DFT results

According to the free ion's multiplets, cubic samarium(III) oxide has an effective paramagnetic moment μ_eff of the isolated f-electron ion at 300 K of 1.6 μB.
At the the free ion's multiplets level, hexagonal Ge1 O1 Tm1 in P6₃mc, #186 shows an effective paramagnetic moment μ_eff of the isolated f-electron ion at 300 K of 7.6 μB.